When Mg$_2$ZnBN$_3$ (space group No. 194) is calculated with AMSET without the carriers' screening of phonons (r2SCAN's bands fitted to HSE06's, with spin-orbit coupling), the hole mobility at 900 K (AMSET) is 5 cm²/Vs, the maximum p-type power factor at 900 K from AMSET is 8.8 μW/(cm K²), the Seebeck coefficient calculated with AMSET at 900 K and a hole concentration of 10¹⁹ cm⁻³ is 484 μV K⁻¹, the ZT_max (p-type, T = 900 K, κ$_{ph}$ assumed) is 0.56, the second-best-axis μ$_p$ at 900 K computed with AMSET is 8 cm²/Vs and the polar optical phonon scattering rate of holes in the pure crystal at 900 K is 380.9 per ps.
We ran AMSET without the carriers' screening of phonons (r2SCAN's bands fitted to HSE06's, with spin-orbit coupling) on Y2Se3 (space group Fddd) and found that its hole mobility at 900 K (AMSET) is 5 cm²/Vs, its maximum p-type power factor at 900 K from AMSET is 4.6 μW/(cm K²), its Seebeck coefficient calculated with AMSET at 900 K and a hole concentration of 10¹⁹ cm⁻³ is 430 μV K⁻¹, its ZT_max (p-type, T = 900 K, κ$_{ph}$ assumed) is 0.35, its second-best-axis μ$_p$ at 900 K computed with AMSET is 5 cm²/Vs and its polar optical phonon scattering rate of holes in the pure crystal at 900 K is 405.0 per ps.
When SrPb2SnTe4 (space group R-3m) (temperature: 900, bands: hse06, carriers: holes, doping: 19) is calculated with AMSET without the carriers' screening of phonons (r2SCAN's bands fitted to HSE06's, with spin-orbit coupling), the hole mobility at 900 K (AMSET) is 6 cm²/Vs, the second-best-axis μ$_p$ at 900 K computed with AMSET is 8 cm²/Vs, the fraction of hole scattering due to polar phonons in the pure crystal at 900 K is 96 %, the polar optical phonon scattering rate of holes in the pure crystal at 900 K is 383.5 per ps, the μ$_p$ from AMSET at 900 K and 10¹⁹ holes/cm³ is 6 cm²/Vs and the AMSET electrical conductivity at 900 K for a hole concentration of 10¹⁹ cm⁻³ is 9 S/cm.
When MgTeO4 (space group P2/c) is calculated with AMSET without the carriers' screening of phonons (r2SCAN's bands fitted to HSE06's, with spin-orbit coupling), the hole mobility at 900 K (AMSET) is 0.0 cm²/Vs, the maximum p-type power factor at 900 K from AMSET is 2.2 μW/(cm K²), the Seebeck coefficient calculated with AMSET at 900 K and a hole concentration of 10¹⁹ cm⁻³ is 621 μV K⁻¹, the ZT_max (p-type, T = 900 K, κ$_{ph}$ assumed) is 0.19, the second-best-axis μ$_p$ at 900 K computed with AMSET is 0.0 cm²/Vs and the polar optical phonon scattering rate of holes in the pure crystal at 900 K is 1147.6 per ps.
When BaSn$_2$S$_3$ (space group No. 11) is calculated with AMSET without the carriers' screening of phonons (r2SCAN's bands fitted to HSE06's, with spin-orbit coupling), the hole mobility at 900 K (AMSET) is 4 cm²/Vs, the maximum p-type power factor at 900 K from AMSET is 1.9 μW/(cm K²), the Seebeck coefficient calculated with AMSET at 900 K and a hole concentration of 10¹⁹ cm⁻³ is 388 μV K⁻¹, the ZT_max (p-type, T = 900 K, κ$_{ph}$ assumed) is 0.17, the second-best-axis μ$_p$ at 900 K computed with AMSET is 5 cm²/Vs and the polar optical phonon scattering rate of holes in the pure crystal at 900 K is 457.5 per ps.
When LaAgOTe (space group No. 129) is calculated with AMSET without the carriers' screening of phonons (r2SCAN's bands fitted to HSE06's, with spin-orbit coupling), the hole mobility at 900 K (AMSET) is 7 cm²/Vs, the maximum p-type power factor at 900 K from AMSET is 5.4 μW/(cm K²), the Seebeck coefficient calculated with AMSET at 900 K and a hole concentration of 10¹⁹ cm⁻³ is 391 μV K⁻¹, the ZT_max (p-type, T = 900 K, κ$_{ph}$ assumed) is 0.32, the second-best-axis μ$_p$ at 900 K computed with AMSET is 9 cm²/Vs and the polar optical phonon scattering rate of holes in the pure crystal at 900 K is 380.6 per ps.
When pseudobrookite-type Sc$_2$TiO$_5$ (temperature: 900, bands: hse06, carriers: holes, doping: 19) is calculated with AMSET without the carriers' screening of phonons (r2SCAN's bands fitted to HSE06's, with spin-orbit coupling), the hole mobility at 900 K (AMSET) is 1 cm²/Vs, the second-best-axis μ$_p$ at 900 K computed with AMSET is 1 cm²/Vs, the fraction of hole scattering due to polar phonons in the pure crystal at 900 K is 98 %, the polar optical phonon scattering rate of holes in the pure crystal at 900 K is 753.6 per ps, the μ$_p$ from AMSET at 900 K and 10¹⁹ holes/cm³ is 1 cm²/Vs and the AMSET electrical conductivity at 900 K for a hole concentration of 10¹⁹ cm⁻³ is 2 S/cm.
We ran AMSET without the carriers' screening of phonons (r2SCAN's bands fitted to HSE06's, with spin-orbit coupling) on Sr$_2$Cu$_2$ZrS$_5$ (space group No. 12) and found that its hole mobility at 900 K (AMSET) is 3 cm²/Vs, its maximum p-type power factor at 900 K from AMSET is 6.9 μW/(cm K²), its Seebeck coefficient calculated with AMSET at 900 K and a hole concentration of 10¹⁹ cm⁻³ is 501 μV K⁻¹, its ZT_max (p-type, T = 900 K, κ$_{ph}$ assumed) is 0.47, its second-best-axis μ$_p$ at 900 K computed with AMSET is 4 cm²/Vs and its polar optical phonon scattering rate of holes in the pure crystal at 900 K is 581.2 per ps.
We ran AMSET without the carriers' screening of phonons (r2SCAN's bands fitted to HSE06's, with spin-orbit coupling) on CdZn3S4 (space group P-43m) and found that its hole mobility at 900 K (AMSET) is 6 cm²/Vs, its maximum p-type power factor at 900 K from AMSET is 22.7 μW/(cm K²), its Seebeck coefficient calculated with AMSET at 900 K and a hole concentration of 10¹⁹ cm⁻³ is 552 μV K⁻¹, its ZT_max (p-type, T = 900 K, κ$_{ph}$ assumed) is 1.04, its second-best-axis μ$_p$ at 900 K computed with AMSET is 6 cm²/Vs and its polar optical phonon scattering rate of holes in the pure crystal at 900 K is 311.7 per ps.
We ran AMSET without the carriers' screening of phonons (r2SCAN's bands fitted to HSE06's, with spin-orbit coupling) on chalcopyrite MgSnAs$_2$ and found that its hole mobility at 900 K (AMSET) is 26 cm²/Vs, its maximum p-type power factor at 900 K from AMSET is 29.9 μW/(cm K²), its Seebeck coefficient calculated with AMSET at 900 K and a hole concentration of 10¹⁹ cm⁻³ is 456 μV K⁻¹, its ZT_max (p-type, T = 900 K, κ$_{ph}$ assumed) is 1.26, its second-best-axis μ$_p$ at 900 K computed with AMSET is 25 cm²/Vs and its polar optical phonon scattering rate of holes in the pure crystal at 900 K is 90.1 per ps.
When SnGe$_2$O$_6$ (space group No. 15) is calculated with AMSET without the carriers' screening of phonons (r2SCAN's bands fitted to HSE06's, with spin-orbit coupling), the hole mobility at 900 K (AMSET) is 0.0 cm²/Vs, the maximum p-type power factor at 900 K from AMSET is 0.8 μW/(cm K²), the Seebeck coefficient calculated with AMSET at 900 K and a hole concentration of 10¹⁹ cm⁻³ is 646 μV K⁻¹, the ZT_max (p-type, T = 900 K, κ$_{ph}$ assumed) is 0.07, the second-best-axis μ$_p$ at 900 K computed with AMSET is 0.0 cm²/Vs and the polar optical phonon scattering rate of holes in the pure crystal at 900 K is 1422.8 per ps.
We ran AMSET without the carriers' screening of phonons (r2SCAN's bands fitted to HSE06's, with spin-orbit coupling) on La$_3$AlS$_6$ (space group No. 36) and found that its hole mobility at 900 K (AMSET) is 1 cm²/Vs, its maximum p-type power factor at 900 K from AMSET is 2.2 μW/(cm K²), its Seebeck coefficient calculated with AMSET at 900 K and a hole concentration of 10¹⁹ cm⁻³ is 491 μV K⁻¹, its ZT_max (p-type, T = 900 K, κ$_{ph}$ assumed) is 0.18, its second-best-axis μ$_p$ at 900 K computed with AMSET is 0.0 cm²/Vs and its polar optical phonon scattering rate of holes in the pure crystal at 900 K is 793.6 per ps.
When MgBeSi$_2$As$_4$ (space group No. 82) (temperature: 900, bands: hse06, carriers: holes, doping: 19) is calculated with AMSET without the carriers' screening of phonons (r2SCAN's bands fitted to HSE06's, without spin-orbit coupling), the hole mobility at 900 K (AMSET) is 38 cm²/Vs, the second-best-axis μ$_p$ at 900 K computed with AMSET is 37 cm²/Vs, the fraction of hole scattering due to polar phonons in the pure crystal at 900 K is 80 %, the polar optical phonon scattering rate of holes in the pure crystal at 900 K is 62.4 per ps, the μ$_p$ from AMSET at 900 K and 10¹⁹ holes/cm³ is 27 cm²/Vs and the AMSET electrical conductivity at 900 K for a hole concentration of 10¹⁹ cm⁻³ is 43 S/cm.
We ran AMSET without the carriers' screening of phonons (r2SCAN's bands fitted to HSE06's, with spin-orbit coupling) on BeAl$_2$SiN$_4$ (space group No. 7) (temperature: 900, bands: hse06, carriers: holes, doping: 19) and found that its hole mobility at 900 K (AMSET) is 3 cm²/Vs, its second-best-axis μ$_p$ at 900 K computed with AMSET is 2 cm²/Vs, its fraction of hole scattering due to polar phonons in the pure crystal at 900 K is 91 %, its polar optical phonon scattering rate of holes in the pure crystal at 900 K is 260.3 per ps, its μ$_p$ from AMSET at 900 K and 10¹⁹ holes/cm³ is 3 cm²/Vs and its AMSET electrical conductivity at 900 K for a hole concentration of 10¹⁹ cm⁻³ is 4 S/cm.
We ran AMSET without the carriers' screening of phonons (r2SCAN's bands fitted to HSE06's, with spin-orbit coupling) on Sc$_4$C$_3$ (space group No. 220) and found that its hole mobility at 900 K (AMSET) is 81 cm²/Vs, its maximum p-type power factor at 900 K from AMSET is 32.0 μW/(cm K²), its Seebeck coefficient calculated with AMSET at 900 K and a hole concentration of 10¹⁹ cm⁻³ is 342 μV K⁻¹, its ZT_max (p-type, T = 900 K, κ$_{ph}$ assumed) is 1.30, its second-best-axis μ$_p$ at 900 K computed with AMSET is 81 cm²/Vs and its polar optical phonon scattering rate of holes in the pure crystal at 900 K is 84.2 per ps.
We ran AMSET, without screening, in r2SCAN with spin-orbit coupling on Mg4TiN4 (space group Cmcm) (temperature: 900, carriers: holes, doping: 19) and found that its hole mobility at 900 K (AMSET) is 1 cm²/Vs, its Seebeck coefficient calculated with AMSET at 900 K and a hole concentration of 10¹⁹ cm⁻³ is 621 μV K⁻¹ and its maximum p-type power factor at 900 K from AMSET is 6.2 μW/(cm K²).
When Mg$_3$ZnTe$_4$ (space group No. 215) is calculated with AMSET without the carriers' screening of phonons (r2SCAN's bands fitted to HSE06's, with spin-orbit coupling), the hole mobility at 900 K (AMSET) is 7 cm²/Vs, the maximum p-type power factor at 900 K from AMSET is 11.4 μW/(cm K²), the Seebeck coefficient calculated with AMSET at 900 K and a hole concentration of 10¹⁹ cm⁻³ is 482 μV K⁻¹, the ZT_max (p-type, T = 900 K, κ$_{ph}$ assumed) is 0.68, the second-best-axis μ$_p$ at 900 K computed with AMSET is 7 cm²/Vs and the polar optical phonon scattering rate of holes in the pure crystal at 900 K is 256.4 per ps.
When MgHg$_3$S$_4$ (space group No. 121) (temperature: 900, bands: hse06, carriers: holes, doping: 19) is calculated with AMSET without the carriers' screening of phonons (r2SCAN's bands fitted to HSE06's, with spin-orbit coupling), the hole mobility at 900 K (AMSET) is 3 cm²/Vs, the second-best-axis μ$_p$ at 900 K computed with AMSET is 3 cm²/Vs, the fraction of hole scattering due to polar phonons in the pure crystal at 900 K is 93 %, the polar optical phonon scattering rate of holes in the pure crystal at 900 K is 507.7 per ps, the μ$_p$ from AMSET at 900 K and 10¹⁹ holes/cm³ is 3 cm²/Vs and the AMSET electrical conductivity at 900 K for a hole concentration of 10¹⁹ cm⁻³ is 5 S/cm.
We ran AMSET without the carriers' screening of phonons (r2SCAN's bands fitted to HSE06's, with spin-orbit coupling) on Zn$_5$Se$_4$S (space group No. 82) (temperature: 900, bands: hse06, carriers: holes, doping: 19) and found that its hole mobility at 900 K (AMSET) is 8 cm²/Vs, its second-best-axis μ$_p$ at 900 K computed with AMSET is 8 cm²/Vs, its fraction of hole scattering due to polar phonons in the pure crystal at 900 K is 96 %, its polar optical phonon scattering rate of holes in the pure crystal at 900 K is 246.8 per ps, its μ$_p$ from AMSET at 900 K and 10¹⁹ holes/cm³ is 7 cm²/Vs and its AMSET electrical conductivity at 900 K for a hole concentration of 10¹⁹ cm⁻³ is 12 S/cm.
We ran AMSET without the carriers' screening of phonons (r2SCAN's bands fitted to HSE06's, without spin-orbit coupling) on Ba$_3$SbBO$_3$ (space group No. 194) (temperature: 900, bands: hse06, carriers: holes, doping: 19) and found that its hole mobility at 900 K (AMSET) is 2 cm²/Vs, its second-best-axis μ$_p$ at 900 K computed with AMSET is 0.0 cm²/Vs, its fraction of hole scattering due to polar phonons in the pure crystal at 900 K is 96 %, its polar optical phonon scattering rate of holes in the pure crystal at 900 K is 839.3 per ps, its μ$_p$ from AMSET at 900 K and 10¹⁹ holes/cm³ is 2 cm²/Vs and its AMSET electrical conductivity at 900 K for a hole concentration of 10¹⁹ cm⁻³ is 3 S/cm.
When Mg$_6$Se$_5$S (space group No. 12) is calculated with AMSET without the carriers' screening of phonons (r2SCAN's bands fitted to HSE06's, with spin-orbit coupling), the hole mobility at 900 K (AMSET) is 3 cm²/Vs, the maximum p-type power factor at 900 K from AMSET is 7.9 μW/(cm K²), the Seebeck coefficient calculated with AMSET at 900 K and a hole concentration of 10¹⁹ cm⁻³ is 519 μV K⁻¹, the ZT_max (p-type, T = 900 K, κ$_{ph}$ assumed) is 0.50, the second-best-axis μ$_p$ at 900 K computed with AMSET is 3 cm²/Vs and the polar optical phonon scattering rate of holes in the pure crystal at 900 K is 572.2 per ps.
We ran AMSET without the carriers' screening of phonons (r2SCAN's bands fitted to HSE06's, without spin-orbit coupling) on NaBeAs (space group No. 194) (temperature: 900, bands: hse06, carriers: holes, doping: 19) and found that its hole mobility at 900 K (AMSET) is 13 cm²/Vs, its second-best-axis μ$_p$ at 900 K computed with AMSET is 19 cm²/Vs, its fraction of hole scattering due to polar phonons in the pure crystal at 900 K is 92 %, its polar optical phonon scattering rate of holes in the pure crystal at 900 K is 232.1 per ps, its μ$_p$ from AMSET at 900 K and 10¹⁹ holes/cm³ is 12 cm²/Vs and its AMSET electrical conductivity at 900 K for a hole concentration of 10¹⁹ cm⁻³ is 19 S/cm.
When Ag$_7$Te$_2$Br$_3$ (space group No. 36) is calculated with AMSET without the carriers' screening of phonons (r2SCAN's bands fitted to HSE06's, with spin-orbit coupling), the hole mobility at 900 K (AMSET) is 1 cm²/Vs, the maximum p-type power factor at 900 K from AMSET is 3.2 μW/(cm K²), the Seebeck coefficient calculated with AMSET at 900 K and a hole concentration of 10¹⁹ cm⁻³ is 535 μV K⁻¹, the ZT_max (p-type, T = 900 K, κ$_{ph}$ assumed) is 0.25, the second-best-axis μ$_p$ at 900 K computed with AMSET is 1 cm²/Vs and the polar optical phonon scattering rate of holes in the pure crystal at 900 K is 589.3 per ps.
When Cd2ZnTe3 (space group Cc) is calculated with AMSET without the carriers' screening of phonons (r2SCAN's bands fitted to HSE06's, with spin-orbit coupling), the hole mobility at 900 K (AMSET) is 17 cm²/Vs, the maximum p-type power factor at 900 K from AMSET is 14.4 μW/(cm K²), the Seebeck coefficient calculated with AMSET at 900 K and a hole concentration of 10¹⁹ cm⁻³ is 426 μV K⁻¹, the ZT_max (p-type, T = 900 K, κ$_{ph}$ assumed) is 0.81, the second-best-axis μ$_p$ at 900 K computed with AMSET is 17 cm²/Vs and the polar optical phonon scattering rate of holes in the pure crystal at 900 K is 162.8 per ps.